crystal; space group; method; separation of the n-type and p-type Fermi-level pinning energies [eV]
CdIn2SnAs4; I-42m, #121; derived from HSE06, and from the study of doping limits (r2SCAN+rVV10, against HSE06's band edges); 0.71
ZnSe; -; derived from HSE06, and from the study of doping limits (r2SCAN+rVV10, against HSE06's band edges); 3.03
Mg3HgTe4; P-43m, #215; derived from HSE06, and from the study of doping limits (r2SCAN+rVV10, against HSE06's band edges); 1.60
B4C; Cm; derived from HSE06, and from the study of doping limits (r2SCAN, against HSE06's band edges); 2.05
As4Te3S3; Cm, #8; derived from HSE06, and from the study of doping limits (r2SCAN+rVV10, against HSE06's band edges); 0.07
Ge3Te2Se; P-3m1, #164; derived from HSE06, and from the study of doping limits (r2SCAN+rVV10, against HSE06's band edges); 0.72
BaSrTi2O6; I4mm, #107; derived from HSE06, and from the study of doping limits (r2SCAN, against HSE06's band edges); 3.52
zinc-blende AlP; -; derived from HSE06, and from the study of doping limits (r2SCAN+rVV10, against HSE06's band edges); 3.38